crystal  space group  method  remark  energy of mixing from ZrS2 and HfS2 in the P63mc structure [meV/atom]
Hf3ZrS8  Cm  PET-OMAD-S+D3(BJ) (machine-learned potential)  -  0.386
HfZrS4  Cm  optPBE-vdW  doubtful: it includes the strain energy of another functional's geometry  0.713